First-principles data

[WC] TaYN2O [Pmc21, orthorhombic]: cell volume per atom = 12.5 Å3/atom
[DFT (r2SCAN)] Rb3OI [Pm-3m]: ΔHf = -1.41 eV/atom
[r2SCAN+rVV10] CuZn2Mg3 [Cmmm, orthorhombic]: cell volume per atom = 16.4 Å3/atom
[GLLB-SC] MgSr2S3 [P-3m1, trigonal]: hole effective mass mh* harmonically averaged over directions = 0.653 m0
[DFT (r2SCAN)] IrSr2H5 [I4mm, tetragonal] (remark: doubtful): CBM effective mass = 0.95 m0
[PBEsol+DMFT] Pb2PdLaSi [I4mm, tetragonal]: largest long-lived d-shell local moment in the paramagnetic state = 0.000 Bohr magnetons, largest equal-time local magnetic moment of any d shell = 0.700 Bohr magnetons, quasiparticle mass enhancement = 1.003
[DFT (r2SCAN)] TiAlO3 [R-3], +1% biaxial strain in the (0001) plane, other dimensions held: electronic DOS in a window of about ±0.2 eV centered on the Fermi energy = 0.400 states/eV per atom, spin polarization near EF = 100 %, largest atomic spin magnetic moment = 0.738 Bohr magnetons, energy relative to the unstrained structure = 3.346 meV per atom, direction-averaged in-plane stress σip (positive for tension) = 5.444 GPa
[DFT-PBEsol] LuBa2O3Br [P4/nmm, tetragonal]: C13 = 34.18 GPa, C33 = 76.98 GPa, C44 = 28.16 GPa, Poisson's ratio from the Hill-averaged bulk and shear moduli = 0.263, vL (polycrystal) = 4.006 km s⁻¹, transverse wave speed cT in a polycrystalline solid = 2.272 km s⁻¹